Simulation summary

According to DFT-r2SCAN, a Zn atom (bonded to 4 O; 2.70 Å from the defect) at interstitial H (charge -1; as H on metal; nearest metals Zn at 1.5 Å, Zn at 2.0 Å, Zn at 2.7 Å, Zn at 2.8 Å and Zn at 3.0 Å) in amorphous GaZnO_x (Ga/Zn = 1/5) (remark: such values missed their lab check; a learned potential made the glass; usually not the lowest form at this charge) has a C_Q (e²qQ/h) of ⁶⁷Zn of 16.3 MHz and an asymmetry η_Q of the quadrupole coupling tensor of 0.34. At the LAK on r2SCAN geometries level, a Zn atom (bonded to 4 O; 3.25 Å from the defect) at an O vacancy holding one H (charge -1; as H on metal; the missing O was bonded to 1 In and 3 Zn; nearest metals Zn at 1.8 Å, Zn at 2.0 Å, Zn at 2.2 Å, In at 2.7 Å and Zn at 3.0 Å) in amorphous InZnO_x (In/Zn = 1/5) (remark: such values missed their lab check; a learned potential made the glass; it may ionize in a larger cell; metals trap two of the electrons, and in HSE06 such forms are almost never as stable as charge +1; includes a lasting rearrangement of the glass) shows a C_Q (e²qQ/h) of ⁶⁷Zn of 15.7 MHz. According to DFT-r2SCAN, a Zn atom (neighbours O at 1.81, 1.84 and 2.04 Å; nearest metal Zn at 2.79 Å; 2.12 Å from the defect) at an O vacancy (charge +2; the missing O was bonded to 1 Ga and 3 Zn; nearest metals Zn at 2.1 Å, Zn at 2.3 Å, Zn at 2.5 Å, Ga at 3.1 Å and Zn at 3.3 Å) in amorphous GaZnO_x (Ga/Zn = 1/2) (remark: such values missed their lab check; a learned potential made the glass; includes a lasting rearrangement of the glass; the sign means little, as η is near 1) has a C_Q (e²qQ/h) of ⁶⁷Zn of 49.6 MHz and an asymmetry η_Q of the quadrupole coupling tensor of 0.84. At the DFT-r2SCAN level, a Zn atom (bonded to 4 O; 3.94 Å from the defect) at two interstitial H from a split H2 (charge 0; as one H on metal and a hydroxyl; the metals nearest to either H are Zn at 1.6 Å, Zn at 1.7 Å, Zn at 2.5 Å, Zn at 2.5 Å and In at 2.7 Å) in amorphous In-Zn oxide (In:Zn = 1:3) (remark: such values missed their lab check; a learned potential made the glass; includes a lasting rearrangement of the glass) shows a C_Q (e²qQ/h) of ⁶⁷Zn of -19.0 MHz and an asymmetry η_Q of the quadrupole coupling tensor of 0.71. At the LAK on r2SCAN geometries level, a Zn atom (with a share of the trapped electrons; neighbours O at 1.98, 2.01 and 2.04 Å; nearest metal In at 2.56 Å; 1.89 Å from the defect) at an O vacancy holding one H (charge -1; as H on metal; the missing O was bonded to 2 In and 2 Zn; nearest metals Zn at 1.9 Å, In at 1.9 Å, Zn at 2.4 Å, In at 2.6 Å and Zn at 3.0 Å) in amorphous InZnO_x (In/Zn = 1/2) (remark: such values missed their lab check; a learned potential made the glass; it may ionize in a larger cell; metals trap two of the electrons, and in HSE06 such forms are almost never as stable as charge +1) shows a C_Q (e²qQ/h) of ⁶⁷Zn of 14.4 MHz and an asymmetry η_Q of the quadrupole coupling tensor of 0.38. According to DFT-r2SCAN, a Zn atom (bonded to 4 O at 1.92 to 2.24 Å) in amorphous GaZnO_x (Ga/Zn = 2/1) (quenched structure 5, no defects) (remark: such values missed their lab check; a learned potential made the glass) has a C_Q (e²qQ/h) of ⁶⁷Zn of 38.4 MHz and an asymmetry η_Q of the quadrupole coupling tensor of 0.50. According to HSE06 on r2SCAN geometries, a Zn atom (bonded to 4 O; 3.77 Å from the defect) at an O vacancy (charge 0; the missing O was bonded to 2 In and 1 Ga; nearest metals In at 1.6 Å, Ga at 1.7 Å, In at 2.4 Å, Zn at 3.3 Å and In at 3.6 Å) in a-InGaZnO (In:Ga:Zn = 5:1:6) (remark: such values missed their lab check; a learned potential made the glass; it may ionize in a larger cell) has a C_Q (e²qQ/h) of ⁶⁷Zn of -23.2 MHz. At the DFT-r2SCAN level, a Zn atom (bonded to 4 O at 1.93 to 2.03 Å) (the lower in coupling of 2 such) in amorphous In-Ga-Zn oxide (In:Ga:Zn = 1:3:6) (defect-free, quenched sample 8) (remark: such values missed their lab check; a learned potential made the glass) shows a C_Q (e²qQ/h) of ⁶⁷Zn of -19.1 MHz and an asymmetry η_Q of the quadrupole coupling tensor of 0.86. According to HSE06 on r2SCAN geometries, a Zn atom (bonded to 4 O at 1.93 to 2.05 Å) in amorphous Ga-Zn oxide (Ga:Zn = 1:1) (defect-free, quenched sample 6) (remark: such values missed their lab check; a learned potential made the glass) has a C_Q (e²qQ/h) of ⁶⁷Zn of 19.2 MHz. At the DFT-r2SCAN level, a Zn atom (bonded to 4 O at 1.99 to 2.01 Å) in a-InGaZnO (In:Ga:Zn = 1:1:4) (quenched structure 5, no defects) (remark: such values missed their lab check; a learned potential made the glass) shows a C_Q (e²qQ/h) of ⁶⁷Zn of -15.3 MHz and an asymmetry η_Q of the quadrupole coupling tensor of 0.88. According to DFT-r2SCAN, a Zn atom (bonded to 4 O; to 5 O without the defect; 1.85 Å from the defect) at an O vacancy (charge +2; the missing O was bonded to 1 In and 3 Zn; nearest metals Zn at 1.8 Å, Zn at 2.0 Å, In at 2.7 Å, Zn at 2.7 Å and In at 3.3 Å) in amorphous InZnO_x (In/Zn = 2/1) (remark: such values missed their lab check; a learned potential made the glass) has a C_Q (e²qQ/h) of ⁶⁷Zn of 16.8 MHz and an asymmetry η_Q of the quadrupole coupling tensor of 0.60.